compound; space group; theory; result
orthorhombic MgNiO2; #47; rigid-ion Morse (force field); incompressibility 180 GPa
cubic AgCdZr6; #200; HSE; volume per atom 21.8 Å3/atom
rhombohedral Cr2NiO6Sn; #146; rigid-ion Morse (force field); lowest q = 0 optical phonon frequency ν_opt (minus sign if imaginary) 184.9 cm-1
orthorhombic Cd2SeTe2Zn; #44; r²SCAN+D4+SOC; calculated E_g^dir 0.903 eV